Calculated properties

D022 WNi3, (100)-oriented surface, 3.5 Å thick by HISS+SOC -> work function 5.10 eV
Mn3Sn2 in R-3m by PBEsol (remark: not the ground state) -> lattice constant a 5.289 Å, lattice constant c 19.04 Å, density 8.688 g/cm³, mean distance to the nearest neighbour 2.520 Å, shortest distance between two atoms 2.417 Å
W2Mo in Cmcm, (001)-oriented surface, 8.9 Å thick by r2SCAN (remark: doubtful) -> density of states within about 0.2 eV of the Fermi level 0.770 states/eV per atom
SrCaCr2O8 in I-4m2, (100)-oriented surface, 3.7 Å thick by r2SCAN -> surface energy 0.37 J/m2
Zr4InC2Se in P-6m2, V_In^×, simulation box of 32 atoms by HSE06 -> density of states within about 0.4 eV of the Fermi level 0.259 states/eV per atom
TaNb2VN4 in P3m1 by MACE-MPA-0 (machine-learned potential) -> bulk modulus 327 GPa
Ag2Al2Se3S in C2 by WC -> mean electron mass 0.15 m_e
Mg6MnO8 in Fm-3m, O_i^×, simulation box of 30 atoms by r2SCAN -> net spin moment of the cell 6 μB, largest spin moment on one atom 2.622 μB
Ag3Au5Sn in Imm2 by LDA (remark: doubtful: it includes the strain energy of another functional's geometry) -> energy of formation -0.04 eV/atom
Mo2Ru3Co3 in P-6m2, neutral Mo vacancy (site 1 of 2), 24-atom cell by LDA -> density of states within about 0.4 eV of the Fermi level 1.284 states/eV per atom, spin polarisation near the Fermi level -0.22 %, net spin moment of the cell 0.178 μB, largest spin moment on one atom 0.029 μB
Sc12TiAl3 in P4/mmm, Ti_Al^× (site 2 of 2), pure-element reservoirs, 32-atom supercell by PET-OMat-S (machine-learned potential) -> defect formation energy 1.70 eV
Al5BN3As3 in P3m1, Se substituting for As (site 3 of 3), 1 in 12 by r2SCAN+SOC -> substitution energy -0.24 eV
CsCu3S2 in P-3m1, neutral Cu-on-S antisite, 36-atom cell by r2SCAN -> calculated widest gap near the Fermi level 0.653 eV, calculated gap between filled and empty levels 0.653 eV
Fe2Ga2S5 in P-3m1, two-dimensional (2D) nanosheet, 1 monolayer by HSE06 (remark: not the ground state) -> net moment 0.89 μB/atom
KLiMnCl6 in P312, (11-20) surface, 6.2 Å film by r2SCAN -> net moment 0.33 μB/atom
Ba6Mg2In in Fmmm, (100) surface, 12.1 Å film by SG4 -> work function 2.46 eV
CdAs2 in Pna21, (010) surface, 8.5 Å film by r2SCAN -> work function 4.89 eV
CaZrIr2Al in I-4m2 by r2SCAN -> lattice constant a 4.221 Å, lattice constant c 11.34 Å, density 8.920 g/cm³, mean distance to the nearest neighbour 2.719 Å, shortest distance between two atoms 2.549 Å
InAl5P4Sb2 in P3m1, Ga_Al (site 1 of 5), 1 out of 15 by MS1 -> density of states within about 0.4 eV of the Fermi level 0.094 states/eV per atom
Sc2Ti2CBi2, thin film exposing the (001) face, ~15 Å thick, indexed on the ordered crystal's axes, outermost Sc replaced by La by PBEsol -> work function 2.26 eV
MgZrSb in I4/mmm, (001)-oriented surface, 22.1 Å thick by HSE12s+SOC -> calculated band gap 0.00 eV
Hf3Ni4As4 in P1, Sn substituting for As (site 1 of 4), 1 in 12 by r2SCAN+SOC (remark: doubtful: it includes the strain energy of another functional's geometry) -> substitution energy 1.34 eV
Ge4STe3 in Cm, V_S^× (site 1 of 2), pure-element reservoirs, 32-atom supercell by PBEsol -> defect formation energy 1.95 eV
La2IrAg in R-3m, (11-20)-oriented surface, 8.4 Å thick by r2SCAN -> work function 3.19 eV
GeSiC3 in Cm, V_Ge^× (site 2 of 2), simulation box of 50 atoms by r2SCAN+SOC -> density of states within about 0.4 eV of the Fermi level 0.116 states/eV per atom
Mg6RhPt in C2/m, neutral Pt-on-Mg antisite (4-fold site), 32-atom cell by r2SCAN -> density of states within about 0.4 eV of the Fermi level 0.323 states/eV per atom
CrGa2AlO6 in R3 by r2SCAN+rVV10 -> largest spin moment on one atom 2.555 μB
Ga2Al2AsSb3 in Pm, V_Sb^× (site 6 of 6), simulation box of 32 atoms by HSE06 -> calculated gap between filled and empty levels 0.000 eV
Hf2MnO3 in P-62c by HSE06 -> volume 12.2 Å³/atom
La5In3 in I4/mcm, (100)-oriented surface, 12.7 Å thick by HISS -> work function 3.34 eV
InAl5Sb2As4 in Pm by PBEsol -> energy of formation -0.26 eV/atom
Au6Ag in P4/mmm by optB86b-vdW -> density of states within about 0.4 eV of the Fermi level 0.252 states/eV per atom